Computed values

[PET-MAD-S 1.6 (machine-learned potential)] B19′ NiTi, under biaxial strain of -1.5% in the (010) plane (remark: without LO-TO splitting): highest phonon wavenumber at q = 0 (without LO–TO splitting) = 258 cm^-1
[MACE-MPA-0 (machine-learned potential)] Ba₂ZrNbO₆ (P4/mmm) (remark: without LO-TO splitting): highest phonon wavenumber at q = 0 (without LO–TO splitting) = 586 cm^-1
[PET-MAD-S 1.6 (machine-learned potential)] α-Ti (P6₃/mmc) (remark: without LO-TO splitting): highest phonon wavenumber at q = 0 (without LO–TO splitting) = 191 cm^-1
[PBE+D3(BJ)] NbWS₄ (P6̄m2), under biaxial strain of +3% in the (0001) plane (remark: without LO-TO splitting): highest phonon wavenumber at q = 0 (without LO–TO splitting) = 407 cm^-1
[revPBE+D3(BJ)] InAlPSb (Pmm2) (remark: without LO-TO splitting): highest phonon wavenumber at q = 0 (without LO–TO splitting) = 387 cm^-1
[PBEsol] δ-TiN, uniaxial ε_[110] = +1%, ε⊥ = 0 (remark: without LO-TO splitting): highest phonon wavenumber at q = 0 (without LO–TO splitting) = 535 cm^-1
[PBEsol] NbFeSb half-Heusler, [001], [110] shear strain component = +4.5% (remark: without LO-TO splitting): highest phonon wavenumber at q = 0 (without LO–TO splitting) = 284 cm^-1
[PET-OMat-S (machine-learned potential)] Rb₅Cl₃Br₂ (Immm) (remark: without LO-TO splitting): highest phonon wavenumber at q = 0 (without LO–TO splitting) = 131 cm^-1